Simulation summary

wurtzite GaN (space group P63mc), B on Ga's site next to Zn on Ga's site, charge 0, spin 1/2, about C1 symmetry, nucleus: Ga with 4 N at 1.89 to 1.95 Å, 1.94 Å from the atom with the most spin by hybrid DFT (HSE06) => ⁶⁹Ga nuclear quadrupole coupling eQV_zz/h -19.3 MHz, asymmetry parameter of the electric-field-gradient (EFG) tensor 0.84, N↑ − N↓ in the atom's Voronoi cell -0.005 electrons, s-projected spin magnetization within the atom's PAW sphere -0.005 electrons, integrated p spin density inside the atomic PAW sphere -0.011 electrons, Nd↑ − Nd↓ in the atom's PAW sphere 0.009 electrons
the gas-phase ligand exchange Ni(Me-amd)2 + BH3 → NiH(Me-amd) + BH2N(C(CH3)(NCH3))(CH3), Me-amd: N,N'-dimethylacetamidinate by PW6B95-D3(BJ)//ωB97X-D3(BJ) (remark: not checked against measurements; spin-contaminated) => TS enthalpy at 298 K relative to separated reactants (singlet pathway, step 1 of 2) -128.1 kJ mol⁻¹
W substituting for Co at the coincidence interface of Si-terminated CoSi2(111) with two sheets of graphene, one solute atom per 1.10 nm², matched at 3:7 surface cells, rotated by 10.9°, graphene strained by 0.1% and 0.1% by RPBE+D4 (remark: not checked against measurements; an idealized interface, with no sites tried inside the graphene) => segregation energy from its most stable form, off the lattice sites beside an empty Co site, in bulk CoSi2 (negative if bound) (most stable site) -1.16 eV
free-standing ZrO2 slab (parent phase: polar orthorhombic Pca21, orientation: (001), cation layers: 6), polar axis c, 1×2 cell, with 2 × (OH⁻ added on the positive face and H⁺ added on the negative face), doped with 2 Lu for Zr and 1 O vacancy per 53 Å² cell, dopants in the outermost cation layer at the polarization's negative face by one-shot HSE06 on r2SCAN+rVV10 orbitals and geometries (remark: the same calculation in r2SCAN+rVV10 missed its lab check; the doped film is only metastable with the dopants in the middle; includes a rearrangement of a face with the dopants in the middle) => segregation energy per Lu atom from the film center, negative if favored -0.141 eV per Lu